crystal  space group  case  functional  remark  result
PtPdS₂  P4₂/m, No. 84  -  HSE06 with spin-orbit coupling  -  offset of the lowest direct bandgap above the fundamental bandgap (HSE06 hybrid functional with spin–orbit interaction) 0.00 eV; Eg(HSE06) − Eg(HSE06+SOC) 0.07 eV
ilmenite-type lithium metaarsenate  -  -  HSE06 hybrid DFT  -  theoretical band gap 5.86 eV
CuCa₄AsS₃  P6₃/mmc, No. 194  (112̄8) surface  r2SCAN meta-GGA  -  surface energy per unit area 0.99 J/m²
tetragonal thallium indium diselenide  -  (110) surface  r²SCAN+rVV10  may be polar  surface energy per unit area 0.72 J/m²
W₂VB₄  Immm, No. 71  (110) surface  r2SCAN meta-GGA  -  work function 4.68 eV
ScLaSrGeO₆  R3, No. 146  (101̄4) surface  r2SCAN meta-GGA  -  surface energy per unit area 1.28 J/m²
Nb₄Tl₅Se₈  Pm, No. 6  (001) surface  r²SCAN+rVV10  -  surface energy per unit area 0.20 J/m²
Bi₃Y₄As  P4/nmm, No. 129  -  r2SCAN meta-GGA  -  mean atomic volume 29.9 Å³/atom